r²SCAN-D4/SMD//B3LYP-D4 predicts that SiF3-N(SiH3)2 + CH3COOH in aqueous solution, Si-N bond cleavage (silicon nitride cluster model) (extra explicit waters: 3, etchant: 1 M, mechanism: associative, path: alternative to the lowest found) (remark: this method missed its lab check; rough, as a constrained structure stands in for a saddle; ωB97M-V's Si-N barriers are far below those from measured etch rates) has an effective activation Gibbs energy at 25 °C (maximum rise above the lowest preceding minimum, reactants included) of 35.5 kJ/mol.
ωB97M-V/C-PCM//B3LYP-D4 gives the aqueous cleavage of the Ti-N bond of Ti(OOH)(OH)2-NHTi(OH)3 (a cluster model of titanium nitride in peroxide) by OH⁻ (3 additional explicit water molecules, 1 M etchant, hydrolysis) (remark: this method missed its lab check; the metal has fewer neighbors than in many solids, so may react far more easily than its film; the metal may hold too few waters; ωB97M-V's barriers on metals are below measured ones; forms with a further bridge, which can be much lower, were left out) an effective activation Gibbs energy at 25 °C (maximum rise above the lowest preceding minimum, reactants included) of 15.1 kJ/mol and a log10 k (Eyring, per bond, k in s⁻¹, 25 °C, 1 M etchant) of 10.2.